First-principles data

crystal & symmetry & case & method & remark & net moment [μB per atom] \\
\hline
MnIrO$_4$ & No. 10 & +2% (100) biaxial strain, out-of-plane dimension fixed & HSE & doubtful & 0.33 \\
Mn$_2$PtPdNi$_2$ & No. 123 & - & GGA-PBEsol & - & 1.51 \\
Co5Mo3 & P4/mmm & - & BEEF-vdW & - & 0.43 \\
SrMnO$_3$ & No. 167 & magnetic ordering: ferromagnetic & r²SCAN & - & 0.60 \\